Task: estimate the PBE0 result for BaCa2SeO6 (space group No. 148).
Answer: bulk modulus B0 104 GPa

Q: What does HSE give for KFeI4 (space group No. 81)?
A: The total magnetic moment per atom is 0.00 μB/atom.

Q: What does r²SCAN give for La2PtPdP2 (space group No. 187)?
A: The ρλ along the c-axis is 93.15 10⁻¹⁶ Ω m².

Q: What does DFT-LDA give for Pt5Ni (space group No. 38)?
A: The total magnetic moment per atom is 0.23 μB/atom.

Q: What does r²SCAN give for Ga2PSb (space group No. 160)?
A: The volume per atom is 24.4 Å³/atom.

Q: What does SOGGA give for Na4HClBr2 (space group No. 10)?
A: The direction-averaged hole mass mh (harmonic mean) is 2.000 mₑ.

Task: estimate the HSEsol result for Sr2CuZn (space group No. 160) (uniaxial strain ∥ [11-20]: +2.4%).
Answer: volume per atom 32.8 Å³/atom

Q: What does GGA-PBEsol give for ZrTiNi2Cu2In2 (space group No. 115)?
A: The average DOS within approximately ±0.2 eV of the Fermi level is 0.488 states/eV per atom, the modulus of rigidity (Hill average) is 56.00 GPa, the Young's modulus E in the Hill approximation is 149.3 GPa, the elastic modulus C11 is 242.9 GPa, the elastic modulus C12 is 74.72 GPa and the elastic modulus C13 is 128.1 GPa.